At the optB88-vdW level, Mg₆SeTe₇Zn₂ (space group Imm2, #44) (remark: doubtful: it includes the strain energy of another functional's geometry) shows an energy of mixing from Mg3ZnTe4 and Mg3ZnSe4 in the Cmmm structure of 1.511 meV/atom.